DFT results

According to DFT-r2SCAN, MgPtTeO6 (P42nm, tetragonal) has an elastic modulus c11 of 247 GPa, an elastic modulus c12 of 192 GPa, an elastic modulus c13 of 123 GPa, an elastic modulus c33 of 438 GPa, an elastic modulus c44 of 103 GPa and an elastic modulus c66 of 203 GPa.
At the DFT-r2SCAN level, calcium hafnate (P4mm, tetragonal) shows a conduction-band effective mass parallel to the ab plane of 0.49 mₑ and a c-axis electron effective mass of 1.4 mₑ.
At the DFT-r2SCAN level, double perovskite Sr2ScTaO6 (P21/c, monoclinic) shows an elastic modulus c44 of 97.3 GPa, an elastic modulus c55 of 94.6 GPa, an elastic modulus c66 of 84.4 GPa, an elastic modulus c15 of -1.7 GPa, an elastic modulus c25 of 1.0 GPa and an elastic modulus c35 of -0.4 GPa.
According to DFT-r2SCAN, CaAg2As2 (I4/mmm, tetragonal) has an average volume per atom of 21.1 Å³ per atom.